Simulation summary

Crystal; System; Functional; Remark; Result
decomposition of surface-bound Ru(OH) to surface-bound RuO and hydrogen adatom on Ru(10-11); -; harmonic transition-state theory on rev-vdW-DF2; "this method missed its lab check on barriers; a much lower path may exist"; "decadic logarithm of the forward rate coefficient in s⁻¹ at 200 °C -0.3; decadic logarithm of the forward rate coefficient in s⁻¹ at 300 °C 1.7; decadic logarithm of the forward rate coefficient in s⁻¹ at 400 °C 3.2; log10 of the reverse rate constant in s⁻¹ at 300 °C, per site at unit coverages 1.5"
reaction MoO2Cl2* + B* → MoO2Cl* + BCl* on Mo(110) precovered with 23.2 B per nm²; periodic surface cell of 1.12 square nanometres; harmonic transition-state theory on r2SCAN+rVV10//rev-vdW-DF2; "the same calculation in rev-vdW-DF2 missed its lab check on clean surfaces' barriers; the barrier may be far too high, as the path may not begin at the reactant's lowest pose; may be too fast, as any rise to the separated fragments isn't counted"; "common logarithm of the rate constant of the forward reaction in s⁻¹ per site, at 200 °C and unit coverages -12.2; common logarithm of the rate constant of the forward reaction in s⁻¹ per site, at 300 °C and unit coverages -7.6; common logarithm of the rate constant of the forward reaction in s⁻¹ per site, at 400 °C and unit coverages -4.4"
decomposition of surface-bound Rh(CH2CHCHCH2) to surface-bound Rh(CH2CHCCH2) and hydrogen adatom on Rh(211); -; harmonic transition-state theory on optB88-vdW//rev-vdW-DF2; the same calculation in rev-vdW-DF2 missed its lab check on barriers; "decadic logarithm of the forward rate coefficient in s⁻¹ at 200 °C 4.6; decadic logarithm of the forward rate coefficient in s⁻¹ at 300 °C 6.0; decadic logarithm of the forward rate coefficient in s⁻¹ at 400 °C 7.0; log10 of the reverse rate constant in s⁻¹ at 300 °C, per site at unit coverages 6.8"
*CCHCH2CHCCHCH2CO + *O → *CCHCH2CHCCCH2CO + *OH on Ir(111); -; harmonic transition-state theory on rev-vdW-DF2; "this method missed its lab check on barriers; the barrier may be too low, as DFT didn't follow the whole path"; "common logarithm of the rate constant of the forward reaction in s⁻¹ per site, at 200 °C and unit coverages 0.6; common logarithm of the rate constant of the forward reaction in s⁻¹ per site, at 300 °C and unit coverages 2.9; common logarithm of the rate constant of the forward reaction in s⁻¹ per site, at 400 °C and unit coverages 4.6; log10 of the reverse rate constant in s⁻¹ at 300 °C, per site at unit coverages 3.6"